Simulation summary

At the HSE06 on r²SCAN geometries level, a Zn atom (bonded to 4 O; 3.11 Å from the defect) at an O vacancy holding one H (charge -1; as H on metal; the missing O was bonded to 3 In; nearest metals In at 1.7 Å, In at 2.1 Å, In at 2.3 Å, Ga at 3.0 Å and Zn at 3.1 Å) in amorphous In-Ga-Zn-O (In:Ga:Zn = 4:2:3) (remark: such values missed their lab check; a learned potential made the glass; it may ionize in a larger cell; metals trap two of the electrons, and in HSE06 such forms are almost never as stable as charge +1) shows a C_Q(⁶⁷Zn) of 25.7 MHz. At the r²SCAN+rVV10 level, polar orthorhombic (Pca21) HfO2 with Al on 12.5% of the cation sites and compensating vacancies on 3.12% of the O sites, with the dopants filling adjacent cation planes in turn, normal to the polar phase's b axis (mechanically free Hf28Al4O62 cell, single-domain switching by way of Pbcm, oxygen traversing the cation layers) (remark: not checked against measurements) shows a transition-state energy for polarization switching, relative to the initial polar state of 183.0 meV per formula unit, an E_reversed − E_initial (dopants fixed in place) of 1.5 meV per formula unit and a P_s = ΔP/2 along the c axis of 74.9 μC/cm2. At the r²SCAN-D4//ωB97X-D3(BJ) level, gaseous 1,3-C4H6 (name: 1,3-butadiene) (remark: this method's mean absolute error is over its lab check's limit) shows a vertical IP of 8.85 eV. At the rev-vdW-DF2 level, the reaction CH2C(CH2)NH2* → CH2C(CH2)NH* + H* on Si-terminated CoSi2(111) shows a N-H bond length in the transition state (breaking bond) of 1.50 angstrom, a transition-state imaginary-mode wavenumber with immobile slab atoms, sign dropped of 1173 cm^-1, a Bader charge on the adsorbate in the transition state (net) of -1.03 e and a zero-point energy correction to the forward activation energy of -0.21 eV.